DFT results

1. Mg2CdZnSe2S2 (space group Amm2): OFR2 formation energy per atom -1.06 eV per atom
2. ordered Cd0.75Zn0.25Te (space group No. 8): MACE-MPA-0+D3(BJ) (machine-learned potential) formation energy per atom -0.35 eV per atom
3. Y2ZnGa3 (space group P3m1): DFT (LDA) (remark: doubtful: it includes the strain energy of another functional's geometry) formation energy per atom -0.67 eV per atom
4. HfTi3Zn2 (space group P-3m1): r2SCAN-L (remark: doubtful: it includes the strain energy of another functional's geometry) formation energy per atom -0.14 eV per atom
5. Ca2PbTe3 (space group P-3m1): DFT (LDA) formation energy per atom -1.24 eV per atom
6. PtPbS2Se (space group No. 12): rVV10 formation energy per atom -0.20 eV per atom
7. AgCuF6 (space group No. 149): SevenNet-l3i5 (machine-learned potential) formation energy per atom -1.20 eV per atom
8. NaSnGaF6 (space group No. 143): r2SCAN+rVV10 formation energy per atom -2.77 eV per atom